Relaxed structures from a DFT study of TiCpCl3 adsorbed on Si-terminated C49-TiSi2(021) (axes a < c < b)

They can include metastable forms and reference structures, such as a clean host or a free molecule. Learned potentials proposed many of the starting structures, and made any amorphous part.

A slab (C5Cl3H5Si60Ti31), relaxed in rev-vdW-DF2 with the first 50 atoms held:
104
Lattice="11.7086 0 0 -1.6479 11.592 0 0 0 27.5" pbc="T T F"
Si 1.822 2.099 6
Si 10.859 4.418 6
Si 8.188 6.736 6
Si 5.517 9.055 6
Si 2.845 11.373 6
Si 8.806 2.053 6.371
Si 6.135 4.371 6.371
Si 3.464 6.689 6.371
Si 0.793 9.008 6.371
Si 9.83 11.326 6.371
Ti 7.108 0.096 7.026
Ti 4.437 2.414 7.026
Ti 1.766 4.732 7.026
Ti -0.906 7.051 7.026
Ti 8.132 9.369 7.026
Ti 11.299 2.226 7.299
Ti 8.627 4.544 7.299
Ti 5.956 6.863 7.299
Ti 3.285 9.181 7.299
Ti 0.614 11.499 7.299
Si 9.6 0.269 7.954
Si 6.929 2.587 7.954
Si 4.258 4.906 7.954
Si 1.586 7.224 7.954
Si -1.085 9.543 7.954
Si 4.876 0.222 8.325
Si 2.205 2.541 8.325
Si -0.466 4.859 8.325
Si 8.571 7.177 8.325
Si 5.9 9.496 8.325
Si 0.732 0.844 9.162
Si 9.77 3.162 9.162
Si 7.098 5.481 9.162
Si 4.427 7.799 9.162
Si 1.756 10.117 9.162
Si 7.717 0.797 9.533
Si 5.045 3.115 9.533
Si 2.374 5.434 9.533
Si -0.297 7.752 9.533
Si 8.74 10.07 9.533
Ti 3.347 1.158 10.188
Ti 0.676 3.477 10.188
Ti 9.713 5.795 10.188
Ti 7.042 8.114 10.188
Ti 4.371 10.432 10.188
Ti 10.209 0.97 10.46
Ti 7.538 3.289 10.46
Ti 4.866 5.607 10.46
Ti 2.195 7.926 10.46
Ti -0.476 10.244 10.46
Si 5.842 1.334 11.134
Si 3.171 3.648 11.133
Si 0.515 5.966 11.116
Si 9.55 8.3 11.127
Si 6.854 10.62 11.158
Si 1.13 1.296 11.515
Si 10.183 3.61 11.488
Si 7.472 5.912 11.474
Si 4.806 8.254 11.486
Si 2.161 10.592 11.501
Si 8.704 1.909 12.308
Si 6.006 4.23 12.308
Si 3.342 6.567 12.314
Si 0.684 8.902 12.331
Si 9.707 11.193 12.364
Si 3.923 1.828 12.81
Si 1.256 4.137 12.798
Si 10.35 6.438 12.767
Si 7.622 8.835 12.837
Si 4.931 11.152 12.847
Ti 11.257 2.18 13.342
Ti 8.588 4.465 13.277
Ti 5.861 6.774 13.282
Ti 3.224 9.133 13.326
Ti 0.584 11.446 13.336
Ti 6.474 2.069 13.598
Ti 3.774 4.366 13.61
Ti 1.115 6.687 13.595
Ti 10.153 8.985 13.63
Ti 7.452 11.345 13.646
Si 8.349 6.865 14.047
Si 5.698 9.242 14.253
Si 4.777 0.149 14.379
Si 2.123 2.445 14.364
Si -0.526 4.742 14.357
Si 8.965 2.266 14.602
Si 6.204 4.477 14.625
Si 3.53 6.793 14.632
Si 0.919 9.109 14.646
Si 9.968 11.464 14.71
Cl 9.446 7.833 15.8
Cl 8.558 0.075 16.162
Cl 6.409 8.692 16.351
Ti 8.669 10.127 16.438
H 1.18 0.06 17.358
H -0.504 8.983 17.701
C -1.292 11.072 17.767
C -1.306 9.668 17.971
H 10.518 1.034 18.187
C 9.182 11.586 18.239
C 9.161 9.315 18.574
C 8.409 10.506 18.74
H 8.845 8.312 18.85
H 7.401 10.576 19.144
